* Co10 Ir1 Ni2 Rh1 (space group Pm): SOGGA (remark: doubtful: it includes the strain energy of another functional's geometry) energy relative to the composition-weighted average of RhCo5Ni and IrCo5Ni in their R3m forms -1.683 meV atom⁻¹